Simulation summary

Crystal, System, Functional, Remark, Shortest O–Ti bond [Å], Longest O–Ti bond length [Å], r(O_surf–Cl_ads) [Å]
"bare, unpassivated (101) surface of the anatase polymorph of TiO2", "surface O atom (bonded to 3 Ti, and to Cl of the adsorbate; 0.5 Å below the adsorbate-free surface's top heavy atom) beside intact adsorbed ClF3, coverage = 0.86/nm2", r2SCAN+rVV10, "at best metastable, as a reacted form is lower", 2.05, 2.11, 2.03